[r2SCAN] Ta2WN3 (P-6): incompressibility = 330 GPa
[EAM (force field)] TiCuAl4 (I4/mmm): volume = 20.0 Å³ per atom